First-principles data

- Co-Pt-Ni compound Co2Pt5Ni5 (No. 12): PBEsol+DMFT largest persistent d-electron local moment in the paramagnet 1.383 Bohr magnetons, largest instantaneous d-electron local moment 1.831 Bohr magnetons, m*/m_band 2.420
- hcp elemental ruthenium, -1.5% uniaxial deformation along [11-20]: PBEsol+DMFT largest persistent d-electron local moment in the paramagnet 0.090 Bohr magnetons, largest instantaneous d-electron local moment 1.582 Bohr magnetons, m*/m_band 1.183
- iron cobalt platinum boride Fe4CoPt3B4 (No. 38): PBEsol+DMFT largest persistent d-electron local moment in the paramagnet 2.265 Bohr magnetons, largest instantaneous d-electron local moment 2.591 Bohr magnetons
- trinickel tetraselenide (Ni3Se4) (No. 227): PBEsol+DMFT largest persistent d-electron local moment in the paramagnet 0.118 Bohr magnetons, largest instantaneous d-electron local moment 1.091 Bohr magnetons, m*/m_band 1.294
- Mn2Al3Ga3 (C222), +2.4% biaxial strain in the (001) plane: PBEsol+DMFT largest persistent d-electron local moment in the paramagnet 1.983 Bohr magnetons, largest instantaneous d-electron local moment 2.600 Bohr magnetons
- Sr2RuFeO6 (C2/m), -1% uniaxial strain along [100]: PBEsol+DMFT largest persistent d-electron local moment in the paramagnet 4.592 Bohr magnetons, largest instantaneous d-electron local moment 4.632 Bohr magnetons
- Fe-Ni compound Fe7Ni3 (No. 12): PBEsol+DMFT largest persistent d-electron local moment in the paramagnet 1.611 Bohr magnetons, largest instantaneous d-electron local moment 2.289 Bohr magnetons, m*/m_band 3.427
- ordered MnGaAl0.5In0.5 (No. 25), Pmm2-type order, 0% pairs of dissimilar atoms: PBEsol+DMFT largest persistent d-electron local moment in the paramagnet 1.506 Bohr magnetons, largest instantaneous d-electron local moment 2.398 Bohr magnetons, m*/m_band 3.279
- ScInGaTiO6 (No. 146), using the ScInGaCrO6 cell parameters: PBEsol+DMFT largest persistent d-electron local moment in the paramagnet 0.950 Bohr magnetons, largest instantaneous d-electron local moment 1.321 Bohr magnetons
- barium manganese oxide Ba5Mn5O13 (No. 83): PBEsol+DMFT largest persistent d-electron local moment in the paramagnet 3.862 Bohr magnetons, largest instantaneous d-electron local moment 3.962 Bohr magnetons
- Mn-Ga-Al compound MnGa2Al6 (No. 189), -1% uniaxial deformation along [0001]: PBEsol+DMFT largest persistent d-electron local moment in the paramagnet 0.288 Bohr magnetons, largest instantaneous d-electron local moment 1.841 Bohr magnetons, m*/m_band 1.133
- FeCoSe3 (Cmc21): PBEsol+DMFT largest persistent d-electron local moment in the paramagnet 0.275 Bohr magnetons, largest instantaneous d-electron local moment 1.562 Bohr magnetons, m*/m_band 1.453
- YCr2AlO6 (R3), R3 order with 12% unlike pairs: PBEsol+DMFT (remark: not the ground state) largest persistent d-electron local moment in the paramagnet 2.927 Bohr magnetons, largest instantaneous d-electron local moment 3.066 Bohr magnetons
- tin niobium telluride Sn2NbTe4 (No. 12): PBEsol+DMFT largest persistent d-electron local moment in the paramagnet 0.521 Bohr magnetons, largest instantaneous d-electron local moment 1.860 Bohr magnetons, m*/m_band 1.312
- O1-nickel(IV) oxide (No. 164): PBEsol+DMFT largest persistent d-electron local moment in the paramagnet 0.044 Bohr magnetons, largest instantaneous d-electron local moment 1.198 Bohr magnetons
- La-Ru-Sn compound La3RuSn (No. 221): PBEsol+DMFT largest persistent d-electron local moment in the paramagnet 0.055 Bohr magnetons, largest instantaneous d-electron local moment 1.436 Bohr magnetons, m*/m_band 1.012
- Fe4CoTl5 (P4/mmm): PBEsol+DMFT largest persistent d-electron local moment in the paramagnet 2.112 Bohr magnetons, largest instantaneous d-electron local moment 2.453 Bohr magnetons
- Cr-Pd-Ag compound CrPd2Ag (No. 123), P = 16 GPa: PBEsol+DMFT largest persistent d-electron local moment in the paramagnet 4.114 Bohr magnetons, largest instantaneous d-electron local moment 4.236 Bohr magnetons
- palladium (Pd) (No. 229): PBEsol+DMFT largest persistent d-electron local moment in the paramagnet 0.089 Bohr magnetons, largest instantaneous d-electron local moment 0.727 Bohr magnetons, m*/m_band 1.209
- LiFeC2O6 (No. 148): PBEsol+DMFT (remark: not the ground state) largest persistent d-electron local moment in the paramagnet 4.725 Bohr magnetons, largest instantaneous d-electron local moment 4.750 Bohr magnetons
- iron cobalt silicide Fe4CoSi2 (No. 166), using the Fe4CoGe2 cell parameters: PBEsol+DMFT largest persistent d-electron local moment in the paramagnet 2.064 Bohr magnetons, largest instantaneous d-electron local moment 2.444 Bohr magnetons
- Fe-Rh-Pt-Ni compound FeRhPtNi (No. 47): PBEsol+DMFT largest persistent d-electron local moment in the paramagnet 2.644 Bohr magnetons, largest instantaneous d-electron local moment 2.864 Bohr magnetons
- silver nickel tin sulfide Ag2NiSnS4 (No. 82): PBEsol+DMFT largest persistent d-electron local moment in the paramagnet 0.509 Bohr magnetons, largest instantaneous d-electron local moment 1.068 Bohr magnetons, m*/m_band 1.580
- W-Ti compound W2Ti (No. 63), using the W2Mo cell parameters: PBEsol+DMFT largest persistent d-electron local moment in the paramagnet 0.103 Bohr magnetons, largest instantaneous d-electron local moment 1.595 Bohr magnetons, m*/m_band 1.049
- Ti3PO2 (No. 164): PBEsol+DMFT largest persistent d-electron local moment in the paramagnet 0.389 Bohr magnetons, largest instantaneous d-electron local moment 1.597 Bohr magnetons, m*/m_band 1.399
- Rh-Co compound RhCo4 (No. 87): PBEsol+DMFT largest persistent d-electron local moment in the paramagnet 0.701 Bohr magnetons, largest instantaneous d-electron local moment 1.624 Bohr magnetons, m*/m_band 2.076
- La-Y-Mn-Sn compound La2YMn4Sn4 (No. 71): PBEsol+DMFT (remark: not the ground state) largest persistent d-electron local moment in the paramagnet 3.696 Bohr magnetons, largest instantaneous d-electron local moment 3.802 Bohr magnetons
- Fe-Pt-Ni compound FePtNi3 (No. 44): PBEsol+DMFT largest persistent d-electron local moment in the paramagnet 2.499 Bohr magnetons, largest instantaneous d-electron local moment 2.751 Bohr magnetons
- Ru-Ni-Pt-Pd compound RuNi2Pt2Pd (No. 119): PBEsol+DMFT largest persistent d-electron local moment in the paramagnet 0.301 Bohr magnetons, largest instantaneous d-electron local moment 1.597 Bohr magnetons, m*/m_band 1.502
- MnSn2 (I4/mcm): PBEsol+DMFT largest persistent d-electron local moment in the paramagnet 2.160 Bohr magnetons, largest instantaneous d-electron local moment 2.744 Bohr magnetons
- ZrRuSi (Pnma): PBEsol+DMFT largest persistent d-electron local moment in the paramagnet 0.030 Bohr magnetons, largest instantaneous d-electron local moment 1.465 Bohr magnetons, m*/m_band 1.059
- tantalum iron germanide Ta4Fe5Ge (No. 123), using the V4Fe5Ge cell parameters: PBEsol+DMFT largest persistent d-electron local moment in the paramagnet 0.758 Bohr magnetons, largest instantaneous d-electron local moment 1.793 Bohr magnetons, m*/m_band 1.924